{"compound": "ZnHfGe₂(111) surface", "space_group": "P4/nmm", "method": "r²SCAN", "surface energy σ [J m-2]": 1.12}